Relaxed structures from a DFT study of an O vacancy holding one H in amorphous In-Ga-Sn oxide (In:Ga:Sn = 1:1:1)

They can include metastable forms and reference structures, such as a clean host or a free molecule. Learned potentials proposed many of the starting structures, and made any amorphous part.

A periodic cell (Ga19HIn19O94Sn19, charge -1), relaxed in r2SCAN:
152
Lattice="12.5001 0 0 0 12.5001 0 0 0 12.5001" pbc="T T T"
Sn 4.015 12.404 0.037
O 7.809 0.302 0.165
O 2.079 3.913 0.153
Sn 12.124 10.372 0.187
O 9.996 5.555 0.299
O 2.36 6.604 0.459
In 5.391 6.639 0.515
Ga 9.999 3.752 0.619
Sn 2.496 8.727 0.594
Sn 4.08 3.218 0.668
Ga 11.872 7.369 0.931
O 3.357 10.688 1.006
Sn 7.675 2.054 1.239
O 0.506 8.812 1.225
Sn 7.187 11.138 1.319
O 5.52 12.244 1.381
O 10.208 8.015 1.504
O 3.332 1.266 1.565
O 5.822 2.61 1.592
Ga 9.085 6.538 1.603
O 7.252 6.359 1.719
In 1.657 4.931 1.993
O 11.338 10.706 2.018
Ga 1.556 1.481 2.167
O 9.139 3.256 2.244
O 12.468 6.163 2.214
O 6.09 9.734 2.275
H 0.418 0.297 2.448
O 4.702 6.482 2.445
O 8.818 10.998 2.39
O 3.461 3.898 2.45
O 0.625 3.093 2.648
O 3.008 8.713 2.553
Ga 4.263 10.131 2.669
Ga 10.126 9.476 2.794
O 7.488 0.942 2.903
In 5.2 0.984 3.011
O 10.572 0.836 3.274
O 9.578 5.878 3.278
Ga 11.716 11.908 3.374
Sn 6.249 5.88 3.517
O 8.782 8.709 3.741
O 4.02 11.715 3.731
Ga 12.336 6.899 3.861
O 11.55 8.597 3.898
In 3.361 7.227 4.039
O 0.815 11.187 4.036
Sn 8.838 12.35 3.98
O 2.028 1.37 4.063
In 11.934 2.385 4.148
O 6.991 4.097 4.107
Sn 9.009 4.165 4.144
O 2.067 5.355 4.165
In 6.884 9.297 4.3
In 2.996 3.322 4.439
O 4.76 9.106 4.41
O 4.756 2.088 4.605
O 7.069 11.383 4.596
O 1.381 7.718 4.693
O 10.327 11.05 4.686
O 7.086 7.141 4.811
Sn 2.461 12.114 4.885
O 4.785 5.992 4.975
In 9.29 7.175 5.039
Sn 0.559 9.455 4.982
O 10.202 2.956 5.117
O 11.819 5.818 5.196
O 0.978 3.324 5.586
Ga 0.938 5.199 5.719
O 8.661 0.744 5.778
O 11.914 1.071 5.802
O 9.12 5.282 5.831
O 2.446 10.232 5.788
In 5.75 3.256 6.025
Ga 4.288 9.627 6.105
O 3.791 3.904 6.252
O 10.197 8.415 6.4
O 12.193 10.284 6.537
In 6.89 12.141 6.567
O 1.906 0.156 6.739
Sn 5.589 6.745 6.676
O 3.849 7.933 6.679
Sn 10.145 1.65 6.85
O 6.415 8.581 6.81
Sn 10.188 10.513 6.801
O 6.535 4.982 6.912
Sn 0.861 1.881 7.018
O 8.195 10.496 6.99
O 4.908 11.115 6.957
O 6.245 1.522 7.087
O 1.526 5.664 7.384
In 8.461 4.809 7.735
In 1.351 10.71 7.714
O 10.394 12.32 7.777
O 8.828 2.777 7.907
O 1.453 8.59 7.941
O 11.725 2.552 7.97
In 3.191 4.491 8.104
Ga 10.158 7.803 8.133
O 2.173 2.625 8.248
O 8.575 6.84 8.238
Ga 7.028 9.604 8.218
O 4.639 6.251 8.53
Ga 0.801 6.978 8.495
O 10.31 9.54 8.736
Ga 5.705 1.692 8.836
O 11.521 6.801 8.839
In 3.406 8.122 8.776
O 5.044 3.369 8.877
Ga 4.649 11.303 8.932
O 6.626 11.426 8.886
O 4.25 0.62 9.105
O 5.111 9.303 9.188
O 2.898 10.596 9.179
O 0.361 11.605 9.317
Ga 11.743 3.082 9.829
O 10.176 4.348 9.823
O 7.514 4.877 9.792
O 7.735 8.899 9.789
O 2.031 6.964 9.928
In 10.967 12.295 9.877
Ga 7.903 6.806 10.044
O 7.096 1.42 10.06
In 2.858 1.997 10.113
In 8.656 2.859 10.134
O 10.431 1.731 10.228
O 3.119 4.396 10.228
O 0.177 4.741 10.216
In 5.4 4.957 10.173
O 9.154 11.386 10.4
O 0.703 2.011 10.461
Ga 9.469 9.494 10.455
Ga 1.719 11.229 10.49
Sn 10.982 5.931 10.706
O 9.53 7.327 10.726
Sn 7.303 12.036 10.785
O 6.343 6.981 11.085
In 5.859 9.154 11.127
O 5.255 11.464 11.138
Sn 1.754 5.474 11.305
O 2.401 0.145 11.372
O 10.833 9.415 11.649
O 4.318 1.882 11.687
O 1.397 9.888 11.678
O 12.41 6.666 11.853
O 11.945 12.208 11.908
O 7.405 10.209 12.072
O 8.467 3.09 12.243
O 5.05 4.747 12.251
O 4.33 8.33 12.268
Sn 0.311 1.598 12.373
O 11.488 3.116 12.401

A periodic cell (Ga19HIn19O94Sn19, charge -1), relaxed in HSE06:
152
Lattice="12.5001 0 0 0 12.5001 0 0 0 12.5001" pbc="T T T"
Sn 4.01 12.409 0.031
O 7.784 0.316 0.163
O 2.085 3.945 0.156
Sn 12.132 10.359 0.177
O 10.003 5.526 0.317
O 2.355 6.627 0.432
In 5.411 6.62 0.515
Ga 9.985 3.727 0.612
Sn 2.514 8.726 0.584
Sn 4.066 3.227 0.656
Ga 11.892 7.365 0.934
O 3.359 10.692 0.995
Sn 7.658 2.057 1.245
O 0.518 8.816 1.207
Sn 7.18 11.176 1.322
O 5.5 12.253 1.386
O 10.222 7.998 1.499
O 3.324 1.263 1.555
O 5.806 2.61 1.573
Ga 9.094 6.52 1.598
O 7.257 6.374 1.722
In 1.639 4.915 1.994
O 11.335 10.705 2.002
Ga 1.554 1.505 2.164
O 9.109 3.256 2.242
O 12.495 6.178 2.227
O 6.085 9.775 2.272
O 3.424 3.867 2.439
O 4.708 6.438 2.437
O 8.805 11.007 2.389
H 0.386 0.341 2.491
O 3.036 8.714 2.532
O 0.6 3.096 2.655
Ga 4.257 10.158 2.657
Ga 10.133 9.464 2.765
O 7.467 0.923 2.888
In 5.163 1.008 2.993
O 10.543 0.83 3.279
O 9.573 5.884 3.284
Ga 11.681 11.901 3.374
Sn 6.254 5.9 3.524
O 8.804 8.739 3.746
O 3.993 11.728 3.739
Ga 12.357 6.914 3.871
O 11.57 8.609 3.887
In 3.369 7.229 3.998
O 0.793 11.194 4.031
Sn 8.823 12.349 3.983
O 2.05 1.387 4.052
In 11.902 2.382 4.13
O 6.993 4.131 4.095
Sn 8.998 4.181 4.135
O 2.077 5.366 4.159
In 6.886 9.31 4.243
In 3.001 3.333 4.44
O 4.766 9.128 4.413
O 4.771 2.126 4.585
O 7.089 11.37 4.618
O 1.407 7.754 4.672
O 10.32 11.07 4.701
O 7.087 7.188 4.756
Sn 2.421 12.129 4.865
O 4.79 6.057 4.984
In 9.253 7.191 5.035
Sn 0.555 9.467 4.971
O 10.187 2.971 5.099
O 11.853 5.845 5.211
O 0.985 3.328 5.58
Ga 0.957 5.199 5.718
O 8.662 0.748 5.776
O 11.903 1.105 5.79
O 9.103 5.298 5.816
O 2.429 10.261 5.782
In 5.726 3.244 6.053
Ga 4.253 9.662 6.083
O 3.786 3.923 6.249
O 10.173 8.415 6.398
O 12.189 10.257 6.534
In 6.901 12.131 6.575
O 1.867 0.164 6.713
Sn 5.559 6.747 6.712
O 3.883 7.99 6.727
Sn 10.147 1.649 6.841
Sn 10.18 10.506 6.795
O 6.52 4.985 6.883
O 6.519 8.467 6.897
Sn 0.855 1.897 7.003
O 8.198 10.51 7.024
O 4.956 11.076 6.981
O 6.245 1.509 7.089
O 1.537 5.663 7.384
In 8.431 4.806 7.707
In 1.335 10.708 7.713
O 10.405 12.314 7.757
O 8.858 2.796 7.901
O 11.731 2.535 7.972
O 1.466 8.595 7.958
In 3.181 4.475 8.111
Ga 10.175 7.791 8.124
O 2.173 2.607 8.242
Ga 7.037 9.59 8.241
O 8.633 6.791 8.278
O 4.618 6.233 8.532
Ga 0.818 6.978 8.494
O 10.307 9.528 8.727
Ga 5.709 1.685 8.841
O 11.542 6.807 8.848
In 3.409 8.133 8.793
O 5.053 3.366 8.864
O 6.629 11.403 8.919
Ga 4.659 11.296 8.956
O 4.256 0.617 9.104
O 5.096 9.301 9.241
O 2.891 10.617 9.158
O 0.348 11.58 9.321
Ga 11.747 3.069 9.838
O 7.509 4.857 9.778
O 7.752 8.883 9.813
O 10.197 4.322 9.885
O 2.041 6.96 9.927
In 10.958 12.285 9.864
O 7.112 1.407 10.045
In 2.846 1.977 10.107
In 8.667 2.85 10.13
Ga 7.928 6.777 10.059
O 10.432 1.713 10.207
O 3.115 4.39 10.222
O 0.187 4.734 10.231
In 5.4 4.945 10.163
Ga 9.479 9.495 10.447
O 9.153 11.384 10.408
O 0.705 2.006 10.479
Ga 1.718 11.219 10.483
Sn 10.998 5.926 10.7
O 9.544 7.298 10.755
Sn 7.3 12.033 10.792
O 6.359 6.963 11.087
In 5.885 9.133 11.144
O 5.254 11.493 11.146
Sn 1.762 5.479 11.299
O 2.407 0.13 11.36
O 10.832 9.422 11.647
O 4.282 1.89 11.688
O 1.41 9.886 11.68
O 12.406 6.644 11.862
O 11.957 12.187 11.903
O 7.381 10.238 12.084
O 8.456 3.064 12.241
O 5.038 4.745 12.238
O 4.369 8.328 12.304
Sn 0.304 1.563 12.374
O 11.464 3.039 12.434

A periodic cell (Ga19In19O95Sn19), relaxed in r2SCAN:
152
Lattice="12.5001 0 0 0 12.5001 0 0 0 12.5001" pbc="T T T"
Sn 12.085 10.176 0.022
O 7.801 0.307 0.111
O 2.099 3.936 0.187
O 9.96 5.639 0.375
O 2.376 6.614 0.449
O 11.428 3.03 0.463
In 5.359 6.655 0.51
Sn 2.488 8.738 0.545
Sn 4.085 3.244 0.643
Ga 9.878 3.865 0.697
O 3.339 10.702 0.944
Ga 11.789 7.288 0.97
O 0.487 8.735 1.133
Sn 7.627 2.045 1.196
Sn 7.15 11.16 1.28
O 5.494 12.298 1.329
O 0.416 0.652 1.372
O 3.303 1.343 1.463
O 10.169 8.08 1.466
O 5.8 2.635 1.609
O 7.175 6.378 1.73
Ga 9.002 6.65 1.659
O 11.299 10.69 1.804
In 1.687 5.053 1.991
Ga 1.676 1.804 2.125
O 6.05 9.768 2.234
O 8.984 3.273 2.256
O 12.441 6.182 2.284
O 8.812 11.018 2.315
O 4.602 6.474 2.428
O 3.41 3.867 2.462
O 2.969 8.754 2.506
Ga 4.227 10.166 2.614
Ga 11.947 12.146 2.649
O 0.644 3.245 2.659
O 7.495 0.905 2.846
Ga 10.059 9.551 2.814
In 5.236 0.995 3.011
O 10.672 0.796 3.225
O 9.509 5.866 3.279
Sn 6.138 5.864 3.511
O 8.675 8.616 3.593
O 3.987 11.774 3.65
O 0.788 11.392 3.745
O 11.493 8.668 3.791
Ga 12.309 6.974 3.91
Sn 8.872 12.327 3.933
O 1.858 1.432 3.975
In 11.954 2.399 4.12
O 6.881 4.082 4.12
Sn 8.912 4.146 4.125
In 3.292 7.313 4.054
O 2.017 5.44 4.196
In 6.843 9.314 4.265
O 4.711 9.152 4.364
In 2.926 3.399 4.453
O 7.031 11.404 4.535
O 4.622 2.037 4.604
O 1.316 7.896 4.627
Sn 0.467 9.666 4.728
O 10.092 10.883 4.66
O 6.982 7.131 4.795
Sn 2.43 12.212 4.777
O 10.192 2.969 5.047
O 4.67 5.993 4.973
In 9.169 7.149 5.006
O 11.782 5.924 5.265
O 0.932 3.368 5.613
O 2.352 10.325 5.631
O 8.62 0.808 5.677
Ga 0.886 5.247 5.746
O 11.892 1.124 5.81
O 9.04 5.242 5.811
In 5.662 3.234 6.001
Ga 4.201 9.693 6.039
O 3.701 3.831 6.293
O 10.13 8.375 6.329
O 12.142 10.349 6.384
In 6.86 12.16 6.505
Sn 5.506 6.769 6.645
O 3.773 8.005 6.631
O 1.927 0.222 6.65
Sn 10.103 10.462 6.68
Sn 10.117 1.662 6.76
O 6.377 8.57 6.78
O 6.426 4.981 6.871
O 4.859 11.15 6.902
Sn 0.85 1.889 7.019
O 8.115 10.501 6.961
O 6.266 1.55 7.079
O 1.516 5.691 7.398
In 1.301 10.701 7.593
In 8.32 4.771 7.681
O 10.277 12.31 7.657
O 11.7 2.442 8.043
O 8.919 2.784 7.961
O 1.391 8.619 7.976
In 3.152 4.493 8.134
Ga 10.121 7.776 8.062
O 8.55 6.797 8.193
Ga 6.949 9.616 8.179
O 2.012 2.675 8.382
O 4.578 6.279 8.492
Ga 0.776 6.987 8.517
O 10.27 9.541 8.636
In 3.358 8.16 8.747
Ga 5.691 1.721 8.828
O 5.042 3.404 8.843
O 11.48 6.8 8.819
O 6.572 11.448 8.847
Ga 4.604 11.349 8.875
O 4.219 0.668 9.078
O 2.858 10.635 9.073
O 5.07 9.329 9.152
O 0.372 11.711 9.175
O 7.691 8.877 9.733
In 10.884 12.183 9.651
Ga 11.887 3.154 9.759
O 7.531 4.829 9.756
O 2.016 6.994 9.948
O 7.121 1.427 10.021
Ga 7.86 6.772 9.987
O 10.287 4.22 10.059
O 0.24 4.816 10.117
In 2.803 1.989 10.184
In 8.703 2.83 10.152
In 5.389 4.974 10.157
O 3.143 4.409 10.253
O 9.099 11.36 10.337
Ga 9.404 9.474 10.358
Ga 1.686 11.249 10.395
O 10.586 1.62 10.509
O 0.675 2.142 10.73
Sn 10.978 5.968 10.683
O 9.467 7.262 10.689
Sn 7.252 12.031 10.742
O 6.297 6.95 11.021
In 5.832 9.15 11.078
O 5.217 11.48 11.098
O 2.356 0.141 11.326
Sn 1.769 5.479 11.308
O 10.843 9.243 11.426
O 1.396 9.871 11.574
O 4.336 1.893 11.657
O 11.798 11.969 11.67
O 12.391 6.56 11.912
O 7.364 10.219 12.031
Sn 12.003 1.388 12.133
O 8.459 3.098 12.23
O 5.079 4.752 12.25
O 4.324 8.336 12.241
Sn 3.976 12.417 12.487

A periodic cell (Ga19HIn19O94Sn19, charge +1), relaxed in r2SCAN:
152
Lattice="12.5001 0 0 0 12.5001 0 0 0 12.5001" pbc="T T T"
O 7.804 0.336 0.111
O 2.062 3.957 0.162
Sn 12.152 10.132 0.164
Sn 3.976 12.481 0.162
O 2.412 6.589 0.478
In 5.335 6.622 0.515
Sn 2.472 8.643 0.509
Sn 4.051 3.203 0.739
O 10.035 5.727 0.71
O 11.295 2.741 0.781
Ga 9.924 3.942 0.814
Ga 11.615 7.009 0.906
O 3.304 10.736 0.942
O 0.393 8.506 1.001
Sn 7.092 11.098 1.049
Sn 7.61 2.127 1.211
O 3.046 1.369 1.422
O 10.177 8.213 1.351
O 5.523 12.346 1.475
O 5.785 2.618 1.633
O 7.141 6.432 1.815
Ga 8.938 6.86 1.821
O 11.35 10.77 1.873
In 1.61 4.928 1.993
O 5.937 9.79 2.099
Ga 1.411 1.429 2.247
O 8.934 3.406 2.311
O 12.408 6.102 2.306
O 8.681 11.013 2.3
O 3.477 4.013 2.474
O 4.607 6.606 2.458
O 2.841 8.775 2.48
Ga 4.128 10.153 2.587
Ga 12.136 12.295 2.591
O 0.688 3.112 2.727
Ga 10.03 9.593 2.775
O 7.626 1.103 2.936
O 10.673 0.739 3.238
In 5.546 0.669 3.35
O 9.518 6.003 3.398
O 8.601 8.541 3.412
Sn 6.106 6.005 3.585
O 3.938 11.681 3.731
O 11.397 8.623 3.815
O 0.774 11.316 3.841
Ga 12.204 6.914 3.913
Sn 8.905 12.372 3.874
In 3.205 7.236 3.95
In 6.815 9.445 3.995
O 1.929 1.391 4.139
In 11.833 2.411 4.129
O 6.861 4.238 4.153
Sn 8.888 4.249 4.168
O 2.012 5.386 4.18
O 4.686 9.117 4.288
In 2.922 3.307 4.37
O 4.692 2.027 4.507
O 6.875 11.545 4.462
O 1.263 7.836 4.619
O 9.882 10.765 4.65
Sn 0.402 9.595 4.747
O 6.87 7.362 4.936
Sn 2.383 12.136 4.864
O 4.628 6.031 5.049
O 10.074 2.967 5.087
In 9.057 7.263 5.065
O 11.781 5.878 5.313
O 0.857 3.347 5.609
O 8.637 0.663 5.729
Ga 0.912 5.224 5.728
O 2.324 10.243 5.703
O 11.802 1.081 5.797
In 5.664 3.203 5.89
O 8.959 5.357 5.859
Ga 4.152 9.779 5.895
O 3.654 3.65 6.273
O 10.059 8.366 6.414
O 12.08 10.283 6.405
Sn 9.987 10.468 6.65
In 6.874 12.124 6.566
Sn 5.601 6.632 6.732
O 1.855 0.12 6.767
Sn 10.07 1.639 6.821
O 4.829 11.232 6.772
Sn 0.813 1.829 6.935
O 6.404 4.8 6.948
O 4.406 8.273 6.867
O 7.845 10.219 6.895
O 6.269 1.568 7.02
O 1.656 5.727 7.316
In 8.325 4.876 7.722
O 7.144 7.384 7.74
In 1.236 10.562 7.661
O 10.144 12.261 7.698
O 1.688 8.53 7.874
O 11.687 2.414 8.015
O 8.954 2.866 7.994
In 3.186 4.441 8.092
Ga 10.36 7.944 8.161
Ga 7.079 9.163 8.219
O 1.771 2.742 8.45
O 4.527 6.191 8.513
Ga 1.027 6.943 8.581
O 10.232 9.737 8.552
Ga 4.633 11.408 8.655
Ga 5.699 1.702 8.757
O 9.52 6.357 8.758
In 3.582 8.208 8.825
O 6.476 11.921 8.792
O 4.932 3.338 8.952
O 4.178 0.675 9.135
O 11.833 7.409 9.1
O 5.372 9.467 9.134
O 2.993 10.552 9.096
O 0.334 11.485 9.338
Ga 12.431 3.373 9.402
In 10.69 11.571 9.64
O 0.412 5.126 9.68
O 7.616 4.878 9.797
O 7.849 8.703 9.854
O 7.082 1.735 10.075
In 8.85 2.904 10.144
Ga 8.011 6.763 10.139
O 2.219 7.101 10.065
In 2.876 2.05 10.213
O 3.048 4.336 10.233
In 5.425 4.952 10.175
O 10.685 3.999 10.362
Sn 11.017 6.018 10.382
Ga 1.817 11.151 10.393
O 8.755 11.162 10.433
O 10.244 1.08 10.49
Sn 7.236 12.349 10.646
O 0.63 2.267 10.725
O 6.331 6.891 11.073
O 9.556 7.326 11.122
Ga 9.098 9.351 11.142
In 5.974 9.116 11.154
O 2.391 0.093 11.34
Sn 1.815 5.517 11.32
O 10.839 9.994 11.264
O 1.41 9.859 11.636
O 5.691 11.328 11.566
O 4.364 1.831 11.739
Sn 11.609 1.626 11.767
O 12.346 6.246 11.877
H 0.925 12.471 12.084
O 5 4.728 12.243
O 4.335 8.348 12.196
O 8.59 3.117 12.256
O 12.445 12.285 12.257
O 7.687 9.52 12.408

A periodic cell (Ga19HIn19O94Sn19, charge +1), relaxed in HSE06:
152
Lattice="12.5001 0 0 0 12.5001 0 0 0 12.5001" pbc="T T T"
O 7.79 0.342 0.113
O 2.055 3.973 0.152
Sn 12.152 10.13 0.16
Sn 3.969 12.496 0.184
O 2.392 6.596 0.445
In 5.341 6.612 0.515
Sn 2.471 8.627 0.503
Sn 4.047 3.213 0.72
O 10.045 5.696 0.72
O 11.283 2.713 0.755
Ga 9.917 3.912 0.813
Ga 11.62 7.001 0.898
O 0.386 8.507 0.982
O 3.314 10.75 0.951
Sn 7.087 11.13 1.06
Sn 7.596 2.124 1.22
O 3.02 1.38 1.397
O 10.172 8.183 1.377
O 5.521 12.389 1.494
O 5.802 2.699 1.568
O 7.142 6.458 1.822
Ga 8.95 6.818 1.809
O 11.348 10.76 1.864
In 1.581 4.886 1.992
O 5.941 9.835 2.111
Ga 1.411 1.425 2.263
O 8.929 3.395 2.317
O 12.426 6.11 2.299
O 8.669 11.018 2.317
O 3.437 3.978 2.455
O 4.619 6.562 2.453
O 2.868 8.755 2.456
Ga 4.123 10.154 2.585
Ga 12.123 12.282 2.6
O 0.646 3.089 2.724
Ga 10.032 9.582 2.777
O 7.614 1.081 2.927
O 10.665 0.725 3.252
In 5.561 0.6 3.417
O 9.496 6.004 3.409
O 8.609 8.575 3.463
Sn 6.12 6.014 3.588
O 11.416 8.631 3.818
O 3.919 11.667 3.758
Ga 12.23 6.924 3.905
In 3.212 7.215 3.921
O 0.762 11.3 3.859
Sn 8.903 12.374 3.886
In 6.814 9.452 3.985
O 1.98 1.389 4.131
In 11.814 2.404 4.13
O 6.877 4.264 4.155
Sn 8.888 4.255 4.17
O 2.028 5.377 4.168
O 4.693 9.127 4.285
In 2.968 3.296 4.367
O 4.764 2.063 4.476
O 6.871 11.545 4.492
O 1.288 7.853 4.591
O 9.879 10.787 4.677
Sn 0.404 9.586 4.766
O 6.869 7.366 4.921
Sn 2.352 12.127 4.865
O 4.639 6.059 5.043
O 10.066 2.971 5.078
In 9.038 7.262 5.075
O 11.82 5.887 5.301
O 0.875 3.334 5.598
O 8.631 0.676 5.733
Ga 0.936 5.208 5.716
O 2.321 10.249 5.717
O 11.793 1.103 5.798
In 5.681 3.2 5.914
O 8.976 5.357 5.862
Ga 4.151 9.783 5.891
O 3.678 3.658 6.265
O 10.032 8.372 6.418
O 12.083 10.257 6.417
In 6.882 12.124 6.598
O 1.822 0.125 6.747
Sn 5.599 6.636 6.727
Sn 9.983 10.464 6.658
Sn 10.067 1.641 6.82
O 4.838 11.225 6.78
Sn 0.807 1.839 6.929
O 6.429 4.818 6.92
O 4.421 8.282 6.869
O 7.853 10.247 6.947
O 6.261 1.559 7.036
O 1.663 5.705 7.315
In 8.335 4.88 7.722
O 7.128 7.408 7.714
In 1.231 10.55 7.671
O 10.156 12.261 7.686
O 1.701 8.526 7.89
O 11.688 2.42 8.003
O 8.967 2.873 7.997
In 3.191 4.42 8.092
Ga 10.354 7.944 8.157
Ga 7.059 9.166 8.236
O 1.771 2.724 8.439
O 4.531 6.185 8.499
Ga 1.039 6.929 8.571
O 10.247 9.737 8.551
Ga 4.608 11.437 8.649
Ga 5.694 1.717 8.774
O 9.506 6.37 8.758
In 3.592 8.193 8.811
O 6.443 11.918 8.819
O 4.971 3.373 8.931
O 4.162 0.706 9.129
O 11.832 7.374 9.064
O 2.985 10.573 9.088
O 5.358 9.448 9.166
O 0.329 11.454 9.348
Ga 12.415 3.373 9.401
In 10.684 11.573 9.626
O 0.411 5.116 9.688
O 7.617 4.889 9.793
O 7.851 8.699 9.859
O 2.236 7.076 10.045
O 7.096 1.718 10.068
In 8.85 2.902 10.147
In 2.845 2.041 10.222
O 3.026 4.306 10.217
In 5.436 4.968 10.164
Ga 8.023 6.764 10.158
O 10.671 4.016 10.334
Sn 11.02 6.02 10.37
Ga 1.818 11.146 10.4
O 8.747 11.181 10.413
O 10.263 1.074 10.486
O 0.615 2.26 10.714
Sn 7.22 12.343 10.656
O 6.344 6.897 11.088
O 9.572 7.32 11.12
Ga 9.083 9.379 11.132
In 5.965 9.121 11.173
O 2.394 0.083 11.346
Sn 1.817 5.51 11.306
O 10.821 10.02 11.284
O 5.686 11.346 11.59
O 4.336 1.832 11.738
O 1.42 9.864 11.656
Sn 11.619 1.598 11.762
O 12.337 6.248 11.86
H 0.937 12.459 12.095
O 4.95 4.756 12.209
O 4.348 8.349 12.229
O 8.589 3.092 12.259
O 12.461 12.28 12.268
O 7.674 9.57 12.395

A periodic cell (Ga19HIn19O94Sn19, charge +1), relaxed in r2SCAN:
152
Lattice="12.5001 0 0 0 12.5001 0 0 0 12.5001" pbc="T T T"
O 7.751 0.412 0.096
O 2.071 4.052 0.149
Sn 12.096 10.161 0.082
O 2.358 6.63 0.415
In 5.364 6.677 0.522
Sn 2.444 8.667 0.473
O 11.25 2.729 0.611
Sn 4.091 3.394 0.671
O 10.031 5.737 0.685
Ga 9.916 3.942 0.757
Ga 11.622 7.105 0.874
O 3.339 10.649 0.903
O 0.39 8.598 1.038
Sn 7.097 11.155 1.039
Sn 7.553 2.192 1.22
O 10.139 8.242 1.317
O 2.683 0.594 1.431
O 5.494 12.416 1.431
O 5.744 2.805 1.647
H 2.368 12.192 1.622
O 7.102 6.56 1.848
Ga 8.938 6.863 1.768
O 11.282 10.803 1.811
In 1.463 4.857 1.984
O 5.968 9.859 2.123
Ga 1.39 1.713 2.23
O 2.949 3.153 2.321
O 8.951 3.426 2.299
O 12.384 6.157 2.255
O 8.655 11.078 2.3
O 4.525 6.141 2.403
O 2.941 8.674 2.443
Ga 12.067 12.37 2.459
Ga 4.159 10.105 2.578
O 0.338 3.196 2.695
Ga 10.014 9.645 2.75
O 7.566 1.154 2.931
O 10.64 0.773 3.253
In 5.524 0.593 3.383
O 9.501 6.047 3.371
O 8.598 8.597 3.415
Sn 6.12 6.022 3.611
O 0.769 11.295 3.687
O 3.905 11.652 3.716
O 11.379 8.629 3.772
Ga 12.141 6.915 3.876
In 3.194 7.158 3.884
Sn 8.881 12.428 3.865
In 6.849 9.503 4.037
O 1.824 1.4 4.082
O 2.084 5.259 4.069
In 11.768 2.377 4.218
O 6.894 4.258 4.158
Sn 8.929 4.279 4.156
O 4.737 9.12 4.266
O 4.729 2.025 4.516
In 2.945 3.216 4.458
O 1.245 7.784 4.546
O 6.84 11.608 4.451
O 9.867 10.807 4.607
Sn 0.416 9.583 4.662
Sn 2.297 12.131 4.774
O 4.639 6.115 5.045
In 9.063 7.312 5.043
O 6.89 7.377 4.978
O 10.014 2.961 5.149
O 11.799 5.757 5.195
O 0.92 3.294 5.626
O 2.318 10.23 5.609
O 8.636 0.657 5.745
Ga 0.933 5.171 5.657
O 9.002 5.403 5.838
Ga 4.154 9.806 5.85
O 11.777 1.072 5.88
In 5.738 3.227 5.88
O 3.756 3.753 6.252
O 10.146 8.398 6.338
O 12.097 10.335 6.301
Sn 10.007 10.513 6.599
In 6.892 12.117 6.568
O 1.856 0.112 6.681
O 7.844 10.167 6.733
Sn 5.616 6.699 6.76
O 4.396 8.316 6.848
O 4.859 11.221 6.784
Sn 10.048 1.63 6.887
O 6.443 4.866 6.921
O 6.288 1.565 7.026
Sn 0.81 1.806 7.008
O 1.625 5.689 7.259
In 1.248 10.55 7.586
In 8.375 4.867 7.69
O 10.104 12.264 7.745
O 1.635 8.497 7.766
O 7.061 7.505 7.91
O 11.702 2.511 8.023
O 8.932 2.87 8.012
In 3.156 4.428 8.089
Ga 10.357 8.001 8.098
Ga 7.049 9.394 8.258
O 1.971 2.61 8.389
O 4.475 6.206 8.463
Ga 0.986 6.922 8.512
O 10.179 9.78 8.496
Ga 5.718 1.777 8.743
O 9.471 6.449 8.675
Ga 4.637 11.345 8.675
In 3.511 8.251 8.775
O 6.67 11.576 8.773
O 4.927 3.368 8.965
O 11.803 7.418 9.045
O 2.912 10.577 9.033
O 4.389 0.605 9.23
O 5.256 9.474 9.175
O 0.311 11.515 9.19
Ga 12.202 3.429 9.534
O 7.58 4.917 9.71
O 0.389 5.13 9.673
In 10.745 11.541 9.7
Ga 7.888 6.878 9.904
O 7.802 8.884 9.88
O 7.102 1.666 10.011
O 2.179 7.123 9.989
In 5.419 5.048 10.097
In 2.847 2.023 10.211
In 8.818 2.924 10.172
O 3.035 4.359 10.233
O 10.571 4.146 10.317
O 10.225 1.221 10.391
Sn 10.913 6.14 10.381
Ga 1.69 11.2 10.373
Sn 7.329 12.306 10.598
O 0.587 2.284 10.699
O 8.928 11.209 10.705
O 6.286 6.935 10.989
O 9.367 7.29 11.084
O 2.551 0.065 11.156
In 5.955 9.118 11.152
Ga 9.087 9.292 11.225
O 10.892 9.627 11.163
Sn 1.769 5.574 11.259
O 5.714 11.352 11.525
O 1.4 9.849 11.584
Sn 11.638 1.433 11.755
O 12.297 6.357 11.822
O 12.119 12.034 11.802
O 4.193 1.874 11.891
O 5.037 4.821 12.178
O 8.476 3.212 12.255
O 4.361 8.359 12.257
O 7.645 9.527 12.452
Sn 4.056 12.37 12.491
